According to r2SCAN meta-GGA, Tl2Ba2CaPd2O8 (I4/mmm) has a volume of 15.7 Å³/atom.
At the r2SCAN+rVV10 level, LaCuGa2 (Cmcm) shows a volume of 20.1 Å³/atom.
At the r2SCAN+rVV10 level, Tl3SbTeSe2 (P212121) shows a volume of 31.6 Å³/atom.
According to r2SCAN meta-GGA, LuOCl (C2/m) has a volume of 19.8 Å³/atom.